First-principles data

Si–As–Se glass (48 at.% Si, 20 at.% As and 32 at.% Se) / r2SCAN+rVV10 (remark: a learned potential made the glass) / mass density 3.410 g/cm3 / Young modulus 39.4 GPa / mean number of nearest neighbours 3.17 / mean bond distance 2.354 angstrom / formation energy per atom (E_form) -0.123 eV/atom
amorphous Si25Ge21Se54 / r2SCAN with HSE06's shift (remark: a learned potential made the glass; this method failed a lab check: Tauc gap, between like materials) / calculated optical band gap (Tauc) 1.56 eV
In-Ga-Sn-O glass (cation ratio In:Ga:Sn = 54:25:21) / r2SCAN with HSE06's shift (remark: a learned potential made the glass) / optical constant n at 633 nm 2.072
amorphous Ge22Te64Se14 / r2SCAN with HSE06's shift (remark: a learned potential made the glass; this method failed a lab check: Tauc gap, between like materials) / calculated optical band gap (Tauc) 0.684 eV
GeBaOx glass (Ge:Ba = 59:41) / r2SCAN with HSE06's shift (remark: a learned potential made the glass) / calculated optical band gap (Tauc) 4.69 eV / optical constant n at 633 nm 1.764
Si-Hf-Al-La-O-N glass (cation ratio Si:Hf:Al:La = 34:29:22:15, N/(N+O) = 0.46) / r2SCAN+rVV10 (remark: a learned potential made the glass) / mass density 5.770 g/cm3 / Young modulus 138 GPa / cation coordination number (mean) 5.06 / mean bond distance 2.055 angstrom / formation energy per atom (E_form) -2.44 eV/atom
SnSiZnOx glass (Sn:Si:Zn = 64:21:15) / r2SCAN with HSE06's shift (remark: a learned potential made the glass) / calculated optical band gap (Tauc) 2.77 eV / optical constant n at 633 nm 1.932
Ge–Si–Sb–Se glass (29 at.% Ge, 13 at.% Si, 17 at.% Sb and 41 at.% Se) / r2SCAN+D3 (remark: a learned potential made the glass) / formation energy per atom (ΔEf) -0.109 eV/atom
InSbSe glass (atomic ratio In:Sb:Se = 10:20:70) / r2SCAN (remark: a learned potential made the glass) / static dielectric constant 23.4
Si–As–Te glass (10 at.% Si, 32 at.% As and 58 at.% Te) / r2SCAN+rVV10 (remark: a learned potential made the glass) / mass density 5.062 g/cm3 / Young modulus 18.7 GPa / mean number of nearest neighbours 2.56 / mean bond distance 2.607 angstrom / formation energy per atom (E_form) 0.0833 eV/atom
TaTiHfOx glass (Ta:Ti:Hf = 50:27:23) / r2SCAN+rVV10 (remark: a learned potential made the glass) / mass density 7.240 g/cm3 / Young modulus 105 GPa / cation coordination number (mean) 5.90 / mean bond distance 2.003 angstrom / formation energy per atom (E_form) -3.24 eV/atom
indium hafnium oxide glass (Hf/(In+Hf) = 0.13) / r2SCAN+rVV10 (remark: a learned potential made the glass) / mass density 7.287 g/cm3 / Young modulus 122 GPa / cation coordination number (mean) 5.79 / mean bond distance 2.156 angstrom / formation energy per atom (E_form) -2.07 eV/atom
amorphous Si79Ta21 oxynitride with 21% N / r2SCAN (remark: a learned potential made the glass) / calculated band gap including tail states 3.16 eV
amorphous Si63Mg22Zr15 oxide / r2SCAN with HSE06's shift (remark: a learned potential made the glass) / calculated optical band gap (Tauc) 6.00 eV / optical constant n at 633 nm 1.613
Ge–Se–S glass (32 at.% Ge, 32 at.% Se and 36 at.% S) / r2SCAN+rVV10 (remark: a learned potential made the glass) / mass density 3.432 g/cm3 / Young modulus 16.2 GPa / mean number of nearest neighbours 2.63 / formation energy per atom (E_form) -0.242 eV/atom
HfTaTiNbOx glass (Hf:Ta:Ti:Nb = 49:25:14:12) / r2SCAN+rVV10 (remark: a learned potential made the glass) / mass density 7.634 g/cm3 / Young modulus 112 GPa / cation coordination number (mean) 6.15 / mean bond distance 2.045 angstrom / formation energy per atom (E_form) -3.36 eV/atom
InGeSnWOx glass (In:Ge:Sn:W = 45:24:23:8) / r2SCAN with HSE06's shift (remark: a learned potential made the glass) / calculated optical band gap (Tauc) 2.93 eV / optical constant n at 633 nm 1.995
Ge–Te glass (37 at.% Ge and 63 at.% Te) / r2SCAN with HSE06's shift (remark: a learned potential made the glass; this method failed a lab check: Tauc gap, between like materials) / calculated optical band gap (Tauc) 0.468 eV
Si-Mg-Ba-O-N glass (cation ratio Si:Mg:Ba = 55:40:5, N/(N+O) = 0.42) / r2SCAN with HSE06's shift (remark: a learned potential made the glass) / calculated optical band gap (Tauc) 4.84 eV / optical constant n at 633 nm 1.786
amorphous Hf50Lu39Si11 oxynitride with 47% N / r2SCAN (remark: a learned potential made the glass) / static dielectric constant 19.1
amorphous Sb22Si8Te63Se7 / r2SCAN with HSE06's shift (remark: a learned potential made the glass) / optical constant n at 1550 nm 4.378
TiPbHfNbOx glass (Ti:Pb:Hf:Nb = 43:35:12:10) / r2SCAN (remark: a learned potential made the glass) / static dielectric constant 26.5
(Zr0.56Hf0.44)O2 glass / r2SCAN with HSE06's shift (remark: a learned potential made the glass) / calculated optical band gap (Tauc) 5.10 eV / optical constant n at 633 nm 2.161
Sn-In-Zn-O glass (cation ratio Sn:In:Zn = 37:32:31) / r2SCAN with HSE06's shift (remark: a learned potential made the glass) / optical constant n at 633 nm 2.106
Sn-Zn-In-O glass (cation ratio Sn:Zn:In = 42:32:26) / r2SCAN with HSE06's shift (remark: a learned potential made the glass) / optical constant n at 633 nm 2.085
Si-Y-Al-O-N glass (cation ratio Si:Y:Al = 77:18:5, N/(N+O) = 0.37) / HSE06 (remark: a learned potential made the glass) / calculated band gap including tail states 4.44 eV
amorphous Zr40La38Ba15Ge7 oxide / r2SCAN+rVV10 (remark: a learned potential made the glass) / mass density 5.627 g/cm3 / Young modulus 90.2 GPa / cation coordination number (mean) 6.30 / mean bond distance 2.353 angstrom / formation energy per atom (E_form) -3.50 eV/atom
Sn-Zn-O glass (cation ratio Sn:Zn = 59:41) / r2SCAN (remark: a learned potential made the glass) / static dielectric constant 14.9
HfAlLaOx glass (Hf:Al:La = 54:28:18) / r2SCAN with HSE06's shift (remark: a learned potential made the glass) / calculated optical band gap (Tauc) 5.55 eV / optical constant n at 633 nm 1.975
Ge–Si–Te–Se glass (21 at.% Ge, 9 at.% Si, 47.6 at.% Te and 22.4 at.% Se) / r2SCAN+D3 (remark: a learned potential made the glass) / calculated energy gap excluding band tails 1.12 eV
amorphous Si69Al17Zr14 oxide / r2SCAN+rVV10 (remark: a learned potential made the glass) / mass density 2.687 g/cm3 / Young modulus 75.9 GPa / cation coordination number (mean) 4.21 / mean bond distance 1.720 angstrom / formation energy per atom (E_form) -3.07 eV/atom
Ge–Se glass (36 at.% Ge and 64 at.% Se) / a learned potential / mass density 4.139 g/cm3 / atomic density 32.50 atoms/nm³ / mean number of nearest neighbours per atom 2.718